{"compound": "the reaction CH3C* → CH2C* + H* on Ru(0001)", "method": "optB88-vdW//rev-vdW-DF2", "remark": "the same calculation in rev-vdW-DF2 missed its lab check", "activation barrier from the adsorbed reactant [eV]": 0.56}
{"compound": "the reaction AlH2I* → AlH2* + I* on Mo(110)", "method": "rev-vdW-DF2", "remark": "this method missed its lab check; a bond is so stretched that an adsorbate may be little more than its pieces", "activation barrier from the adsorbed reactant [eV]": 0.04}
{"compound": "breakdown of CHC(C)O* into CCO* and CH* on an Rh(211) surface carrying a preadsorbed O layer of 16.9 atoms per nm²", "system": "in-plane cell area 1.07 nm²", "method": "optB88-vdW//rev-vdW-DF2", "remark": "the same calculation in rev-vdW-DF2 missed its lab check on clean surfaces' barriers; the surface itself rearranges; the layer rearranges into a higher form than its reference, and a lower one may exist; an adsorbed state may be short-lived; the layer has a lower arrangement that the search missed; may include a further rebuilding of the surface; the layer is metastable", "activation barrier from the adsorbed reactant [eV]": 0.72}
{"compound": "the reaction CCH2CH2C* → CCH2CHC* + H* on Ir(211)", "method": "rev-vdW-DF2", "remark": "this method missed its lab check", "activation barrier from the adsorbed reactant [eV]": 0.94}